Calculated properties

SrNi2Sb2 (space group I4/mmm), r2SCAN structure
functional: LAK + Boltzmann transport with a constant mean free path
remark: the same calculation in r2SCAN missed its lab check
ordinary weak-field Hall coefficient at 295 K (negative if electron-like) (field along a): 2.14 ×10⁻¹⁰ m³/C
ordinary weak-field Hall coefficient at 295 K (negative if electron-like) (field along c): -0.237 ×10⁻¹⁰ m³/C
ordinary weak-field Hall coefficient at 295 K (negative if electron-like) (averaged over directions): 1.35 ×10⁻¹⁰ m³/C

SnTa3S6 (space group P63/mcm), r2SCAN structure
functional: r²SCAN + Boltzmann transport with a constant mean free path
remark: this method missed its lab check; so anisotropic that a polycrystal's value can lie far from the mean
ordinary weak-field Hall coefficient at 295 K (negative if electron-like) (field along a): 10.2 ×10⁻¹⁰ m³/C
ordinary weak-field Hall coefficient at 295 K (negative if electron-like) (field along c): 15.6 ×10⁻¹⁰ m³/C
ordinary weak-field Hall coefficient at 295 K (negative if electron-like) (averaged over directions): 12.0 ×10⁻¹⁰ m³/C

Ti6O (space group P-31m), r2SCAN structure
functional: LAK + Boltzmann transport with a constant mean free path
remark: the same calculation in r2SCAN missed its lab check; the mean Hall coefficient's sign depends on the scattering that is assumed; so anisotropic that a polycrystal's value can lie far from the mean
ordinary weak-field Hall coefficient at 295 K (negative if electron-like) (field along a): -1.17 ×10⁻¹⁰ m³/C
ordinary weak-field Hall coefficient at 295 K (negative if electron-like) (field along c): 2.45 ×10⁻¹⁰ m³/C
ordinary weak-field Hall coefficient at 295 K (negative if electron-like) (averaged over directions): 0.036 ×10⁻¹⁰ m³/C

InPdSr (space group Pnma), r2SCAN structure, axes b < a < c
functional: r²SCAN + Boltzmann transport with a constant relaxation time
remark: this method missed its lab check on Hall coefficients for a constant mean free path; so anisotropic that a polycrystal's value can lie far from the mean
ordinary weak-field Hall coefficient at 295 K (negative if electron-like) (field along a): 2.90 ×10⁻¹⁰ m³/C
ordinary weak-field Hall coefficient at 295 K (negative if electron-like) (field along b): -0.973 ×10⁻¹⁰ m³/C
ordinary weak-field Hall coefficient at 295 K (negative if electron-like) (field along c): 2.20 ×10⁻¹⁰ m³/C
ordinary weak-field Hall coefficient at 295 K (negative if electron-like) (averaged over directions): 1.38 ×10⁻¹⁰ m³/C

TlAuSb (space group Pna2_1), r2SCAN structure, axes c < a < b
functional: HSE06 + Boltzmann transport with a constant relaxation time
remark: the same calculation in r2SCAN missed its lab check on Hall coefficients for a constant mean free path; without dispersion, so weakly bound layers or chains may lie too far apart; so anisotropic that a polycrystal's value can lie far from the mean
ordinary weak-field Hall coefficient at 295 K (negative if electron-like) (field along a): 31.9 ×10⁻¹⁰ m³/C
ordinary weak-field Hall coefficient at 295 K (negative if electron-like) (field along b): 23.4 ×10⁻¹⁰ m³/C
ordinary weak-field Hall coefficient at 295 K (negative if electron-like) (field along c): 23.7 ×10⁻¹⁰ m³/C
ordinary weak-field Hall coefficient at 295 K (negative if electron-like) (averaged over directions): 26.3 ×10⁻¹⁰ m³/C

SnNiSc (space group P-62m), r2SCAN structure
functional: HSE06 + Boltzmann transport with a constant relaxation time
remark: the same calculation in r2SCAN missed its lab check on Hall coefficients for a constant mean free path; so anisotropic that a polycrystal's value can lie far from the mean
ordinary weak-field Hall coefficient at 295 K (negative if electron-like) (field along a): 2.29 ×10⁻¹⁰ m³/C
ordinary weak-field Hall coefficient at 295 K (negative if electron-like) (field along c): 6.21 ×10⁻¹⁰ m³/C
ordinary weak-field Hall coefficient at 295 K (negative if electron-like) (averaged over directions): 3.60 ×10⁻¹⁰ m³/C

La5Ni6In11 (space group Cmmm), r2SCAN structure, axes c < a < b
functional: PBEsol + Boltzmann transport with a constant relaxation time
remark: the same calculation in r2SCAN missed its lab check on Hall coefficients for a constant mean free path; so anisotropic that a polycrystal's value can lie far from the mean
ordinary weak-field Hall coefficient at 295 K (negative if electron-like) (field along a): -0.188 ×10⁻¹⁰ m³/C
ordinary weak-field Hall coefficient at 295 K (negative if electron-like) (field along b): 11.1 ×10⁻¹⁰ m³/C
ordinary weak-field Hall coefficient at 295 K (negative if electron-like) (field along c): 0.183 ×10⁻¹⁰ m³/C
ordinary weak-field Hall coefficient at 295 K (negative if electron-like) (averaged over directions): 3.69 ×10⁻¹⁰ m³/C

Ru3ScC (space group Pm-3m), r2SCAN structure
functional: r²SCAN + SOC + Boltzmann transport with a constant relaxation time
remark: the same calculation in r2SCAN missed its lab check on Hall coefficients for a constant mean free path
ordinary weak-field Hall coefficient at 295 K (negative if electron-like): 2.11 ×10⁻¹⁰ m³/C

Ni2LaB2C (space group I4/mmm), r2SCAN structure
functional: HSE06 + Boltzmann transport with a constant mean free path
remark: the same calculation in r2SCAN missed its lab check; a component's sign depends on the scattering that is assumed
ordinary weak-field Hall coefficient at 295 K (negative if electron-like) (field along a): -1.62 ×10⁻¹⁰ m³/C
ordinary weak-field Hall coefficient at 295 K (negative if electron-like) (field along c): -0.601 ×10⁻¹⁰ m³/C
ordinary weak-field Hall coefficient at 295 K (negative if electron-like) (averaged over directions): -1.28 ×10⁻¹⁰ m³/C

antiperovskite PbSc3B, r2SCAN structure
functional: r²SCAN + SOC + Boltzmann transport with a constant relaxation time
remark: the same calculation in r2SCAN missed its lab check on Hall coefficients for a constant mean free path; the mean Hall coefficient's sign depends on the scattering that is assumed
ordinary weak-field Hall coefficient at 295 K (negative if electron-like): -23.6 ×10⁻¹⁰ m³/C

YPd2O4 (space group I41/a), r2SCAN structure
functional: r²SCAN + Boltzmann transport with a constant mean free path
remark: this method missed its lab check; the mean Hall coefficient's sign depends on the scattering that is assumed; so anisotropic that a polycrystal's value can lie far from the mean; numerically unsure, as it hardly conducts in one direction
ordinary weak-field Hall coefficient at 295 K (negative if electron-like) (field along a): 4.62 ×10⁻¹⁰ m³/C
ordinary weak-field Hall coefficient at 295 K (negative if electron-like) (field along c): 0.401 ×10⁻¹⁰ m³/C
ordinary weak-field Hall coefficient at 295 K (negative if electron-like) (averaged over directions): 3.21 ×10⁻¹⁰ m³/C

Be4B (space group P4/nmm), r2SCAN structure
functional: r²SCAN + Boltzmann transport with a constant relaxation time
remark: this method missed its lab check on Hall coefficients for a constant mean free path; so anisotropic that a polycrystal's value can lie far from the mean
ordinary weak-field Hall coefficient at 295 K (negative if electron-like) (field along a): 0.567 ×10⁻¹⁰ m³/C
ordinary weak-field Hall coefficient at 295 K (negative if electron-like) (field along c): -1.05 ×10⁻¹⁰ m³/C
ordinary weak-field Hall coefficient at 295 K (negative if electron-like) (averaged over directions): 0.026 ×10⁻¹⁰ m³/C

LiCaPb (space group P-6m2), r2SCAN structure
functional: HSE06 + Boltzmann transport with a constant mean free path
remark: the same calculation in r2SCAN missed its lab check
ordinary weak-field Hall coefficient at 295 K (negative if electron-like) (field along a): 14.1 ×10⁻¹⁰ m³/C
ordinary weak-field Hall coefficient at 295 K (negative if electron-like) (field along c): 15.9 ×10⁻¹⁰ m³/C
ordinary weak-field Hall coefficient at 295 K (negative if electron-like) (averaged over directions): 14.7 ×10⁻¹⁰ m³/C

Ca5Au2 (space group C2/c), r2SCAN structure, axes b < c < a
functional: LAK + Boltzmann transport with a constant relaxation time
remark: the same calculation in r2SCAN missed its lab check on Hall coefficients for a constant mean free path; the mean Hall coefficient's sign depends on the scattering that is assumed
ordinary weak-field Hall coefficient at 295 K (negative if electron-like) (averaged over directions): -0.896 ×10⁻¹⁰ m³/C

Sn7Os3 (space group Im-3m), r2SCAN structure
functional: r²SCAN + SOC + Boltzmann transport with a constant mean free path
remark: the same calculation in r2SCAN missed its lab check
ordinary weak-field Hall coefficient at 295 K (negative if electron-like): 22.4 ×10⁻¹⁰ m³/C

anti-post-perovskite V3PN, r2SCAN structure, axes a < c < b
functional: r²SCAN + Boltzmann transport with a constant mean free path
remark: this method missed its lab check
ordinary weak-field Hall coefficient at 295 K (negative if electron-like) (field along a): -0.276 ×10⁻¹⁰ m³/C
ordinary weak-field Hall coefficient at 295 K (negative if electron-like) (field along b): -1.75 ×10⁻¹⁰ m³/C
ordinary weak-field Hall coefficient at 295 K (negative if electron-like) (field along c): -2.92 ×10⁻¹⁰ m³/C
ordinary weak-field Hall coefficient at 295 K (negative if electron-like) (averaged over directions): -1.65 ×10⁻¹⁰ m³/C

Au2SrGe2 (space group I4/mmm), r2SCAN structure
functional: r²SCAN + SOC + Boltzmann transport with a constant mean free path
remark: the same calculation in r2SCAN missed its lab check
ordinary weak-field Hall coefficient at 295 K (negative if electron-like) (field along a): 1.49 ×10⁻¹⁰ m³/C
ordinary weak-field Hall coefficient at 295 K (negative if electron-like) (field along c): -2.67 ×10⁻¹⁰ m³/C
ordinary weak-field Hall coefficient at 295 K (negative if electron-like) (averaged over directions): 0.106 ×10⁻¹⁰ m³/C

Ta5B6 (space group Cmmm), r2SCAN structure, axes a < c < b
functional: PBEsol + Boltzmann transport with a constant relaxation time
remark: the same calculation in r2SCAN missed its lab check on Hall coefficients for a constant mean free path
ordinary weak-field Hall coefficient at 295 K (negative if electron-like) (field along a): -5.98 ×10⁻¹⁰ m³/C
ordinary weak-field Hall coefficient at 295 K (negative if electron-like) (field along b): -2.70 ×10⁻¹⁰ m³/C
ordinary weak-field Hall coefficient at 295 K (negative if electron-like) (field along c): -1.24 ×10⁻¹⁰ m³/C
ordinary weak-field Hall coefficient at 295 K (negative if electron-like) (averaged over directions): -3.31 ×10⁻¹⁰ m³/C

GaZr (space group I4_1/amd), r2SCAN structure
functional: HSE06 + Boltzmann transport with a constant relaxation time
remark: the same calculation in r2SCAN missed its lab check on Hall coefficients for a constant mean free path; the mean Hall coefficient's sign depends on the scattering that is assumed; so anisotropic that a polycrystal's value can lie far from the mean
ordinary weak-field Hall coefficient at 295 K (negative if electron-like) (field along a): 1.02 ×10⁻¹⁰ m³/C
ordinary weak-field Hall coefficient at 295 K (negative if electron-like) (field along c): 0.815 ×10⁻¹⁰ m³/C
ordinary weak-field Hall coefficient at 295 K (negative if electron-like) (averaged over directions): 0.951 ×10⁻¹⁰ m³/C

PdZrSb (space group Pnma), r2SCAN structure, axes b < a < c
functional: HSE06 + Boltzmann transport with a constant mean free path
remark: the same calculation in r2SCAN missed its lab check
ordinary weak-field Hall coefficient at 295 K (negative if electron-like) (field along a): 12.8 ×10⁻¹⁰ m³/C
ordinary weak-field Hall coefficient at 295 K (negative if electron-like) (field along b): 7.30 ×10⁻¹⁰ m³/C
ordinary weak-field Hall coefficient at 295 K (negative if electron-like) (field along c): 8.08 ×10⁻¹⁰ m³/C
ordinary weak-field Hall coefficient at 295 K (negative if electron-like) (averaged over directions): 9.38 ×10⁻¹⁰ m³/C

NiZr2As2 (space group P6_3/mmc), r2SCAN structure
functional: HSE06 + Boltzmann transport with a constant mean free path
remark: the same calculation in r2SCAN missed its lab check
ordinary weak-field Hall coefficient at 295 K (negative if electron-like) (field along a): -28.5 ×10⁻¹⁰ m³/C
ordinary weak-field Hall coefficient at 295 K (negative if electron-like) (field along c): -26.7 ×10⁻¹⁰ m³/C
ordinary weak-field Hall coefficient at 295 K (negative if electron-like) (averaged over directions): -27.9 ×10⁻¹⁰ m³/C

Au2LaSi2 (space group I4/mmm), r2SCAN structure
functional: r²SCAN + Boltzmann transport with a constant relaxation time
remark: this method missed its lab check on Hall coefficients for a constant mean free path
ordinary weak-field Hall coefficient at 295 K (negative if electron-like) (field along a): 2.83 ×10⁻¹⁰ m³/C
ordinary weak-field Hall coefficient at 295 K (negative if electron-like) (field along c): 0.500 ×10⁻¹⁰ m³/C
ordinary weak-field Hall coefficient at 295 K (negative if electron-like) (averaged over directions): 2.05 ×10⁻¹⁰ m³/C

Mg3FeAl9Si5 (space group P-62m), r2SCAN structure
functional: r²SCAN + Boltzmann transport with a constant relaxation time
remark: this method missed its lab check on Hall coefficients for a constant mean free path
ordinary weak-field Hall coefficient at 295 K (negative if electron-like) (field along a): 6.93 ×10⁻¹⁰ m³/C
ordinary weak-field Hall coefficient at 295 K (negative if electron-like) (field along c): -8.55 ×10⁻¹⁰ m³/C
ordinary weak-field Hall coefficient at 295 K (negative if electron-like) (averaged over directions): 1.77 ×10⁻¹⁰ m³/C

Cs2In3 (space group I4/mmm), r2SCAN structure
functional: PBEsol + Boltzmann transport with a constant relaxation time
remark: the same calculation in r2SCAN missed its lab check on Hall coefficients for a constant mean free path; its Fermi surface is small, so slight doping could change this greatly; it has a gap, or nearly one, in some functional, so may be no metal; the mean Hall coefficient's sign depends on the scattering that is assumed; may not be converged; so anisotropic that a polycrystal's value can lie far from the mean
ordinary weak-field Hall coefficient at 295 K (negative if electron-like) (field along a): -36.8 ×10⁻¹⁰ m³/C
ordinary weak-field Hall coefficient at 295 K (negative if electron-like) (field along c): -185 ×10⁻¹⁰ m³/C
ordinary weak-field Hall coefficient at 295 K (negative if electron-like) (averaged over directions): -86.3 ×10⁻¹⁰ m³/C

Ir3Li (space group Imm2), r2SCAN structure, axes a < c < b
functional: HSE06 + Boltzmann transport with a constant relaxation time
remark: the same calculation in r2SCAN missed its lab check on Hall coefficients for a constant mean free path
ordinary weak-field Hall coefficient at 295 K (negative if electron-like) (field along a): 2.01 ×10⁻¹⁰ m³/C
ordinary weak-field Hall coefficient at 295 K (negative if electron-like) (field along b): 0.474 ×10⁻¹⁰ m³/C
ordinary weak-field Hall coefficient at 295 K (negative if electron-like) (field along c): 1.94 ×10⁻¹⁰ m³/C
ordinary weak-field Hall coefficient at 295 K (negative if electron-like) (averaged over directions): 1.48 ×10⁻¹⁰ m³/C

perovskite-type Rh3ScB, r2SCAN structure
functional: r²SCAN + Boltzmann transport with a constant relaxation time
remark: this method missed its lab check on Hall coefficients for a constant mean free path
ordinary weak-field Hall coefficient at 295 K (negative if electron-like): 2.55 ×10⁻¹⁰ m³/C

Bi2LaLi (space group P4/nmm), r2SCAN structure
functional: PBEsol + Boltzmann transport with a constant mean free path
remark: the same calculation in r2SCAN missed its lab check; without dispersion, so weakly bound layers or chains may lie too far apart; so anisotropic that a polycrystal's value can lie far from the mean
ordinary weak-field Hall coefficient at 295 K (negative if electron-like) (field along a): -0.274 ×10⁻¹⁰ m³/C
ordinary weak-field Hall coefficient at 295 K (negative if electron-like) (field along c): 5.41 ×10⁻¹⁰ m³/C
ordinary weak-field Hall coefficient at 295 K (negative if electron-like) (averaged over directions): 1.62 ×10⁻¹⁰ m³/C

AuHf (space group P4/nmm)
functional: PBEsol + Boltzmann transport with electron-phonon scattering
remark: the same calculation in r2SCAN missed its lab check on Hall coefficients for a constant mean free path
ordinary weak-field Hall coefficient at 295 K (negative if electron-like) (field along a): 0.214 ×10⁻¹⁰ m³/C
ordinary weak-field Hall coefficient at 295 K (negative if electron-like) (field along c): 0.963 ×10⁻¹⁰ m³/C
ordinary weak-field Hall coefficient at 295 K (negative if electron-like) (averaged over directions): 0.464 ×10⁻¹⁰ m³/C
phonon-limited Hall mobility at 295 K (from the means over directions): 3.1 cm²/(V s)

ZnCu2Zr (space group Fm-3m)
functional: r²SCAN + Boltzmann transport with electron-phonon scattering
remark: this method missed its lab check on Hall coefficients for a constant mean free path; the phonons aren't converged
ordinary weak-field Hall coefficient at 295 K (negative if electron-like): 1.10 ×10⁻¹⁰ m³/C
phonon-limited Hall mobility at 295 K: 5.5 cm²/(V s)

LuAuSi (space group P-6m2), r2SCAN structure
functional: PBEsol + Boltzmann transport with a constant mean free path
remark: the same calculation in r2SCAN missed its lab check; the mean Hall coefficient's sign depends on the scattering that is assumed
ordinary weak-field Hall coefficient at 295 K (negative if electron-like) (field along a): -26.0 ×10⁻¹⁰ m³/C
ordinary weak-field Hall coefficient at 295 K (negative if electron-like) (field along c): 6.50 ×10⁻¹⁰ m³/C
ordinary weak-field Hall coefficient at 295 K (negative if electron-like) (averaged over directions): -15.1 ×10⁻¹⁰ m³/C

SrNi3Ge2 (space group P63/mmc), r2SCAN structure
functional: LAK + Boltzmann transport with a constant relaxation time
remark: the same calculation in r2SCAN missed its lab check on Hall coefficients for a constant mean free path; so anisotropic that a polycrystal's value can lie far from the mean
ordinary weak-field Hall coefficient at 295 K (negative if electron-like) (field along a): 2.37 ×10⁻¹⁰ m³/C
ordinary weak-field Hall coefficient at 295 K (negative if electron-like) (field along c): 1.28 ×10⁻¹⁰ m³/C
ordinary weak-field Hall coefficient at 295 K (negative if electron-like) (averaged over directions): 2.01 ×10⁻¹⁰ m³/C

CsCl-type AgSc
functional: RPBE + Boltzmann transport with electron-phonon scattering
remark: the same calculation in r2SCAN missed its lab check on Hall coefficients for a constant mean free path
ordinary weak-field Hall coefficient at 295 K (negative if electron-like): 0.551 ×10⁻¹⁰ m³/C
phonon-limited Hall mobility at 295 K: 3.0 cm²/(V s)